Computed values

Calculations on YSc3In2N6 (space group P3m1) with r2SCAN+D3(BJ)-ATM+SOC yield a CBM effective mass of 0.40 m_0.
Calculations on ordered Mg0.5Hg0.5F2 (space group P4/mmm, #123) with r2SCAN yield a CBM effective mass of 0.45 m_0.